Relaxed structures from a DFT study of interstitial V at the 90° Shockley partial in Si (Fd-3m)

They can include metastable forms and reference structures, such as a clean host or a free molecule. Learned potentials proposed many of the starting structures, and made any amorphous part.

The defect in the dipole's cell (Si576V, charge +2, net moment 1.6 μB), relaxed in r2SCAN:
577
Lattice="18.8433 -18.9121 -0.0004 21.0148 18.9121 -0.0003 0 0 15.3992" pbc="T T T"
Si 16.455 -12.986 0.041
Si 23.085 -12.985 0.045
Si 18.671 -12.199 0.038
Si 25.26 -12.148 0.039
Si 11.93 -9.849 0.028
Si 7.478 -6.656 0.049
Si 9.707 -5.789 0.045
Si 31.927 -2.929 0.004
Si 30.727 3.379 0.043
Si 30.722 5.798 0.034
Si 32.95 6.664 0.041
Si 26.256 9.062 0.001
Si 28.496 9.857 0.029
Si 15.181 12.161 0.03
Si 21.761 12.212 0.035
Si 17.355 12.991 0.036
Si 23.976 13 0.045
Si 21.009 -16.147 0.096
Si 16.559 -15.345 0.08
Si 9.697 -3.373 0.067
Si 5.075 -2.748 0.105
Si 35.361 2.761 0.086
Si 8.645 2.898 0.13
Si 4.345 3.572 0.1
Si 17.262 15.341 0.087
Si 23.878 15.36 0.087
Si 19.435 16.162 0.091
Si 31.435 -0.573 0.161
Si 37.977 -0.391 0.162
Si 2.489 0.407 0.182
Si 35.732 0.411 0.205
Si 4.743 -0.392 0.255
Si 9.088 0.62 0.531
Si 11.357 0.628 1.425
Si 28.903 -0.513 1.7
Si 15.738 -0.396 1.693
Si 24.655 0.412 1.721
Si 26.359 -3.623 1.838
Si 13.148 -3.475 1.824
Si 19.895 -3.541 1.834
Si 28.524 -2.826 1.814
Si 15.446 -2.742 1.821
Si 22.13 -2.732 1.829
Si 22.397 -0.38 1.767
Si 17.998 0.394 1.758
Si 18.282 2.743 1.819
Si 24.962 2.757 1.833
Si 11.773 2.91 1.784
Si 20.516 3.55 1.832
Si 27.26 3.496 1.839
Si 13.987 3.597 1.804
Si 14.051 5.936 1.845
Si 15.286 -9.847 1.926
Si 21.94 -9.847 1.921
Si 28.518 -9.796 1.871
Si 17.518 -9.06 1.917
Si 24.136 -9.043 1.913
Si 30.735 -6.792 1.869
Si 17.553 -6.694 1.877
Si 24.144 -6.703 1.877
Si 26.353 -5.952 1.86
Si 13.083 -5.856 1.878
Si 19.786 -5.902 1.871
Si 20.631 5.91 1.87
Si 27.332 5.872 1.886
Si 29.594 6.625 1.949
Si 16.259 6.698 1.866
Si 22.862 6.702 1.88
Si 9.684 6.8 1.863
Si 16.287 9.042 1.905
Si 22.901 9.066 1.918
Si 11.902 9.803 1.87
Si 18.483 9.848 1.916
Si 25.132 9.85 1.93
Si 17.695 -16.141 2.012
Si 19.894 -15.349 2.013
Si 13.076 -13.038 1.97
Si 19.783 -12.993 1.968
Si 15.306 -12.223 1.96
Si 21.982 -12.2 1.964
Si 10.813 -9.027 1.954
Si 10.827 -6.623 1.958
Si 32.914 -6.005 1.961
Si 6.323 -5.887 1.979
Si 32.905 -3.681 2.028
Si 6.25 -3.514 2.017
Si 35.021 -2.758 2.025
Si 8.47 -2.649 2.028
V 30.891 -1.958 2.023
Si 31.924 2.607 1.996
Si 5.438 2.769 2.036
Si 34.158 3.491 2
Si 7.567 3.662 2.042
Si 7.505 5.994 1.971
Si 29.61 9.031 1.953
Si 18.453 12.203 1.957
Si 25.111 12.221 1.965
Si 20.65 13.001 1.966
Si 20.548 15.358 2.008
Si 22.744 16.154 2.018
Si 1.421 -0.398 2.101
Si 34.631 -0.42 2.121
Si 39.03 0.412 2.089
Si 32.326 0.245 2.232
Si 5.808 0.422 2.205
Si 8.087 -0.312 2.391
Si 12.372 -0.306 3.419
Si 14.664 0.405 3.594
Si 27.842 0.369 3.59
Si 12.026 -2.648 3.741
Si 19.071 -0.4 3.692
Si 25.62 -0.384 3.679
Si 21.322 0.411 3.701
Si 14.994 2.749 3.721
Si 17.216 3.536 3.746
Si 10.772 3.759 3.734
Si 18.631 -9.844 3.847
Si 25.223 -9.821 3.843
Si 14.163 -9.054 3.846
Si 20.846 -9.052 3.84
Si 27.423 -9.049 3.8
Si 14.194 -6.672 3.807
Si 20.873 -6.693 3.803
Si 27.42 -6.728 3.79
Si 29.64 -6.04 3.77
Si 16.447 -5.905 3.797
Si 23.085 -5.891 3.799
Si 29.629 -3.727 3.76
Si 16.548 -3.54 3.753
Si 23.178 -3.535 3.764
Si 18.808 -2.752 3.755
Si 25.393 -2.736 3.764
Si 28.341 2.684 3.783
Si 21.601 2.762 3.757
Si 23.86 3.553 3.763
Si 17.325 5.893 3.787
Si 23.968 5.916 3.802
Si 10.777 6.064 3.776
Si 12.997 6.74 3.775
Si 19.539 6.696 3.799
Si 26.22 6.684 3.815
Si 13.003 9.061 3.797
Si 19.576 9.056 3.837
Si 15.204 9.826 3.834
Si 21.79 9.85 3.847
Si 21.007 -16.15 3.946
Si 16.551 -15.352 3.927
Si 16.449 -12.992 3.89
Si 23.081 -12.99 3.895
Si 18.665 -12.205 3.886
Si 25.255 -12.156 3.89
Si 11.925 -9.857 3.876
Si 7.479 -6.657 3.898
Si 9.708 -5.789 3.894
Si 9.698 -3.373 3.916
Si 35.351 2.753 3.934
Si 30.697 3.352 3.897
Si 4.343 3.568 3.95
Si 30.708 5.779 3.881
Si 32.938 6.652 3.89
Si 26.255 9.063 3.851
Si 28.496 9.856 3.878
Si 15.181 12.16 3.878
Si 21.761 12.211 3.886
Si 17.354 12.995 3.885
Si 23.976 12.999 3.895
Si 17.269 15.347 3.938
Si 23.878 15.36 3.937
Si 19.44 16.162 3.94
Si 5.075 -2.748 3.955
Si 37.942 -0.395 4.007
Si 2.487 0.404 4.034
Si 35.676 0.397 4.046
Si 8.646 2.897 3.979
Si 31.809 -2.945 4.072
Si 4.743 -0.393 4.106
Si 31.172 -0.632 4.277
Si 9.091 0.62 4.381
Si 11.359 0.628 5.274
Si 28.969 -0.577 5.361
Si 15.738 -0.396 5.545
Si 22.357 -0.382 5.644
Si 17.999 0.393 5.612
Si 24.591 0.42 5.617
Si 11.774 2.91 5.634
Si 28.519 -9.798 5.722
Si 30.73 -6.776 5.714
Si 17.551 -6.694 5.728
Si 24.154 -6.696 5.727
Si 13.084 -5.857 5.728
Si 19.783 -5.903 5.724
Si 26.36 -5.927 5.71
Si 26.42 -3.592 5.68
Si 13.148 -3.476 5.674
Si 19.888 -3.543 5.688
Si 28.626 -2.87 5.666
Si 15.447 -2.742 5.673
Si 22.119 -2.735 5.688
Si 18.282 2.742 5.67
Si 24.947 2.762 5.693
Si 20.516 3.549 5.685
Si 27.242 3.513 5.708
Si 13.988 3.596 5.654
Si 14.052 5.936 5.696
Si 20.63 5.909 5.721
Si 27.325 5.884 5.745
Si 16.259 6.698 5.716
Si 22.862 6.702 5.731
Si 9.685 6.798 5.713
Si 11.901 9.816 5.715
Si 13.082 -13.025 5.819
Si 19.781 -12.993 5.817
Si 15.31 -12.215 5.809
Si 21.98 -12.2 5.813
Si 15.287 -9.843 5.775
Si 21.941 -9.845 5.77
Si 17.519 -9.058 5.767
Si 10.813 -9.029 5.803
Si 24.137 -9.039 5.763
Si 10.827 -6.623 5.807
Si 32.923 -6.009 5.809
Si 6.324 -5.887 5.828
Si 31.94 2.645 5.843
Si 34.168 3.513 5.846
Si 7.505 5.993 5.821
Si 29.592 6.623 5.799
Si 16.287 9.042 5.755
Si 29.61 9.029 5.802
Si 22.901 9.066 5.768
Si 18.482 9.849 5.765
Si 25.132 9.851 5.78
Si 18.45 12.205 5.806
Si 25.112 12.221 5.815
Si 20.648 13.002 5.815
Si 17.69 -16.142 5.86
Si 19.891 -15.35 5.861
Si 32.919 -3.682 5.947
Si 6.252 -3.515 5.866
Si 35.026 -2.752 5.867
Si 8.472 -2.649 5.877
Si 1.409 -0.399 5.946
Si 39.011 0.409 5.93
Si 5.439 2.768 5.885
Si 7.568 3.662 5.891
Si 20.547 15.359 5.86
Si 22.743 16.153 5.868
Si 34.607 -0.414 5.99
Si 32.308 0.288 6.101
Si 5.812 0.422 6.053
Si 8.09 -0.313 6.24
Si 12.371 -0.306 7.27
Si 27.988 0.333 7.343
Si 14.664 0.406 7.446
Si 25.71 -0.387 7.49
Si 27.419 -9.05 7.648
Si 27.419 -6.731 7.635
Si 29.637 -6.05 7.632
Si 16.448 -5.903 7.649
Si 23.093 -5.886 7.647
Si 29.642 -3.748 7.6
Si 16.547 -3.54 7.606
Si 23.196 -3.529 7.612
Si 18.807 -2.752 7.611
Si 25.415 -2.734 7.596
Si 12.025 -2.648 7.591
Si 19.06 -0.399 7.555
Si 21.305 0.413 7.573
Si 28.378 2.671 7.61
Si 14.993 2.751 7.573
Si 21.596 2.764 7.613
Si 17.216 3.534 7.597
Si 23.854 3.558 7.622
Si 10.771 3.758 7.585
Si 17.325 5.891 7.636
Si 10.777 6.063 7.627
Si 12.995 6.744 7.623
Si 19.538 6.696 7.649
Si 12.999 9.066 7.645
Si 16.451 -12.988 7.739
Si 23.08 -12.991 7.744
Si 18.668 -12.202 7.736
Si 25.254 -12.158 7.739
Si 11.927 -9.851 7.726
Si 18.634 -9.841 7.697
Si 25.222 -9.824 7.692
Si 14.166 -9.05 7.696
Si 20.849 -9.049 7.69
Si 7.479 -6.656 7.747
Si 14.195 -6.669 7.658
Si 20.879 -6.689 7.653
Si 9.708 -5.789 7.744
Si 30.719 3.374 7.744
Si 30.715 5.792 7.733
Si 23.965 5.92 7.657
Si 26.217 6.692 7.672
Si 32.945 6.662 7.739
Si 19.576 9.055 7.686
Si 26.254 9.068 7.705
Si 15.202 9.823 7.683
Si 21.79 9.85 7.697
Si 28.496 9.857 7.727
Si 15.179 12.156 7.732
Si 21.762 12.211 7.734
Si 17.35 12.998 7.734
Si 23.976 12.999 7.744
Si 21.007 -16.151 7.793
Si 16.553 -15.348 7.776
Si 9.698 -3.373 7.766
Si 31.768 -2.884 7.824
Si 5.077 -2.749 7.803
Si 35.354 2.759 7.782
Si 8.645 2.897 7.83
Si 4.342 3.568 7.798
Si 17.261 15.351 7.79
Si 23.881 15.36 7.785
Si 19.435 16.164 7.789
Si 37.94 -0.392 7.859
Si 2.489 0.404 7.874
Si 35.675 0.402 7.901
Si 4.744 -0.393 7.95
Si 31.311 -0.602 8.141
Si 9.09 0.62 8.231
Si 11.357 0.628 9.124
Si 29.066 -0.604 9.158
Si 15.734 -0.395 9.399
Si 24.663 0.412 9.442
Si 26.436 -3.579 9.524
Si 13.147 -3.475 9.525
Si 19.902 -3.539 9.539
Si 28.651 -2.887 9.507
Si 15.445 -2.742 9.524
Si 22.138 -2.732 9.536
Si 22.404 -0.382 9.482
Si 17.992 0.395 9.471
Si 18.279 2.744 9.523
Si 24.966 2.758 9.536
Si 11.773 2.91 9.485
Si 27.265 3.496 9.542
Si 13.985 3.601 9.504
Si 20.513 3.552 9.539
Si 14.048 5.942 9.547
Si 15.293 -9.836 9.625
Si 21.945 -9.841 9.62
Si 28.518 -9.796 9.571
Si 17.524 -9.053 9.617
Si 24.142 -9.034 9.612
Si 30.735 -6.782 9.567
Si 17.558 -6.689 9.578
Si 24.163 -6.689 9.575
Si 13.084 -5.855 9.578
Si 19.79 -5.899 9.574
Si 26.369 -5.917 9.555
Si 20.629 5.911 9.573
Si 27.334 5.874 9.587
Si 29.595 6.631 9.648
Si 16.259 6.695 9.564
Si 22.86 6.704 9.585
Si 9.684 6.8 9.563
Si 16.288 9.036 9.601
Si 22.901 9.067 9.62
Si 11.901 9.813 9.57
Si 18.482 9.848 9.613
Si 25.13 9.854 9.633
Si 17.697 -16.138 9.707
Si 19.896 -15.346 9.71
Si 13.091 -13.012 9.669
Si 19.785 -12.989 9.666
Si 15.318 -12.206 9.659
Si 21.984 -12.196 9.663
Si 10.814 -9.025 9.653
Si 10.827 -6.621 9.657
Si 32.92 -5.991 9.653
Si 6.324 -5.887 9.678
Si 32.872 -3.661 9.714
Si 6.251 -3.514 9.717
Si 34.997 -2.757 9.714
Si 8.471 -2.649 9.727
Si 31.958 2.667 9.699
Si 5.437 2.769 9.735
Si 34.182 3.529 9.696
Si 7.566 3.662 9.741
Si 7.505 5.993 9.671
Si 29.611 9.035 9.652
Si 18.452 12.203 9.651
Si 25.111 12.223 9.666
Si 20.649 13.001 9.663
Si 20.551 15.358 9.704
Si 22.747 16.154 9.715
Si 1.423 -0.398 9.789
Si 39.034 0.415 9.768
Si 34.628 -0.41 9.856
Si 5.808 0.422 9.902
Si 32.347 0.326 9.993
Si 8.087 -0.312 10.089
Si 12.367 -0.306 11.12
Si 28.073 0.326 11.181
Si 25.771 -0.386 11.331
Si 14.657 0.407 11.296
Si 25.442 -2.729 11.447
Si 12.024 -2.648 11.441
Si 19.08 -0.398 11.399
Si 21.337 0.41 11.412
Si 14.991 2.751 11.421
Si 17.213 3.538 11.448
Si 10.771 3.759 11.434
Si 18.639 -9.835 11.547
Si 25.225 -9.82 11.542
Si 14.169 -9.046 11.546
Si 20.855 -9.044 11.54
Si 27.422 -9.043 11.498
Si 14.197 -6.665 11.507
Si 20.887 -6.684 11.503
Si 27.425 -6.723 11.483
Si 29.643 -6.04 11.483
Si 16.451 -5.901 11.497
Si 23.103 -5.88 11.496
Si 29.655 -3.736 11.462
Si 16.551 -3.537 11.455
Si 23.215 -3.523 11.464
Si 18.812 -2.75 11.457
Si 28.399 2.672 11.454
Si 21.606 2.762 11.459
Si 23.866 3.551 11.466
Si 17.323 5.895 11.488
Si 23.97 5.915 11.504
Si 10.776 6.065 11.477
Si 12.993 6.749 11.478
Si 19.536 6.698 11.5
Si 26.223 6.684 11.515
Si 12.996 9.073 11.502
Si 19.575 9.057 11.536
Si 15.204 9.817 11.527
Si 21.789 9.852 11.548
Si 21.007 -16.149 11.645
Si 16.566 -15.34 11.626
Si 16.459 -12.981 11.589
Si 23.081 -12.989 11.595
Si 18.675 -12.196 11.586
Si 25.255 -12.155 11.589
Si 11.931 -9.845 11.576
Si 7.478 -6.656 11.598
Si 9.707 -5.789 11.594
Si 9.697 -3.373 11.617
Si 31.789 -2.886 11.635
Si 35.37 2.77 11.629
Si 30.73 3.395 11.589
Si 4.342 3.57 11.649
Si 30.72 5.807 11.584
Si 32.952 6.67 11.589
Si 26.256 9.063 11.552
Si 28.496 9.857 11.578
Si 15.187 12.146 11.559
Si 21.76 12.213 11.585
Si 17.355 12.993 11.58
Si 23.975 13.001 11.596
Si 17.269 15.345 11.618
Si 23.878 15.361 11.637
Si 19.442 16.162 11.633
Si 5.075 -2.748 11.654
Si 37.985 -0.39 11.698
Si 2.488 0.406 11.726
Si 35.745 0.418 11.726
Si 8.645 2.898 11.679
Si 4.743 -0.392 11.802
Si 31.36 -0.605 11.987
Si 9.087 0.62 12.081
Si 29.133 -0.574 13.049
Si 11.354 0.628 12.975
Si 15.736 -0.395 13.243
Si 22.429 -0.381 13.328
Si 17.996 0.395 13.31
Si 24.703 0.406 13.287
Si 11.772 2.91 13.334
Si 28.52 -9.791 13.42
Si 30.731 -6.757 13.429
Si 17.559 -6.687 13.427
Si 24.172 -6.682 13.426
Si 13.084 -5.855 13.428
Si 19.792 -5.897 13.421
Si 26.38 -5.906 13.405
Si 26.463 -3.567 13.382
Si 13.147 -3.475 13.374
Si 19.903 -3.537 13.386
Si 28.682 -2.848 13.371
Si 15.446 -2.742 13.372
Si 22.141 -2.729 13.38
Si 18.281 2.744 13.369
Si 24.975 2.755 13.384
Si 27.271 3.495 13.385
Si 13.985 3.598 13.353
Si 20.516 3.551 13.383
Si 14.05 5.937 13.395
Si 20.63 5.911 13.42
Si 27.337 5.872 13.434
Si 16.257 6.7 13.417
Si 22.862 6.703 13.431
Si 9.685 6.803 13.414
Si 11.898 9.83 13.428
Si 13.099 -13.002 13.519
Si 19.786 -12.988 13.518
Si 15.325 -12.201 13.509
Si 21.986 -12.193 13.513
Si 15.296 -9.831 13.475
Si 21.949 -9.837 13.471
Si 17.527 -9.05 13.466
Si 10.815 -9.026 13.504
Si 24.146 -9.028 13.462
Si 10.827 -6.621 13.508
Si 32.938 -6.028 13.492
Si 6.323 -5.887 13.528
Si 32.936 -3.707 13.481
Si 31.977 2.698 13.539
Si 34.201 3.542 13.545
Si 7.506 5.996 13.521
Si 29.597 6.631 13.501
Si 16.285 9.044 13.455
Si 29.611 9.035 13.504
Si 22.901 9.066 13.468
Si 18.482 9.849 13.465
Si 25.132 9.851 13.48
Si 18.451 12.204 13.503
Si 25.111 12.221 13.515
Si 20.648 13.002 13.515
Si 17.697 -16.137 13.561
Si 19.896 -15.345 13.562
Si 6.25 -3.514 13.567
Si 35.04 -2.763 13.557
Si 8.47 -2.649 13.577
Si 1.424 -0.396 13.646
Si 39.036 0.416 13.629
Si 5.438 2.77 13.585
Si 7.567 3.664 13.592
Si 20.544 15.359 13.557
Si 22.742 16.154 13.568
Si 34.735 -0.41 13.674
Si 32.502 0.373 13.725
Si 5.807 0.422 13.753
Si 8.086 -0.313 13.94
Si 12.369 -0.306 14.969
Si 28.117 0.339 15.078
Si 14.661 0.406 15.143
Si 19.075 -0.399 15.239
Si 25.795 -0.381 15.199
Si 21.328 0.411 15.245
Si 27.434 -9.029 15.348
Si 27.44 -6.701 15.334
Si 16.449 -5.902 15.346
Si 23.098 -5.881 15.343
Si 29.689 -3.657 15.346
Si 16.549 -3.538 15.302
Si 23.205 -3.523 15.31
Si 18.81 -2.751 15.303
Si 25.431 -2.722 15.287
Si 12.024 -2.648 15.29
Si 14.993 2.75 15.27
Si 28.396 2.686 15.306
Si 21.604 2.762 15.305
Si 17.215 3.537 15.296
Si 23.865 3.552 15.309
Si 10.771 3.759 15.284
Si 17.324 5.894 15.337
Si 10.777 6.064 15.326
Si 12.996 6.742 15.324
Si 19.538 6.697 15.348
Si 13.001 9.063 15.345
Si 18.636 -9.838 15.397
Si 25.232 -9.81 15.392
Si 14.168 -9.049 15.396
Si 20.852 -9.046 15.39
Si 14.196 -6.668 15.357
Si 20.883 -6.686 15.351
Si 29.66 -5.989 15.359
Si 23.969 5.915 15.351
Si 26.223 6.682 15.362
Si 19.576 9.056 15.386
Si 15.202 9.827 15.385
Si 21.79 9.851 15.397
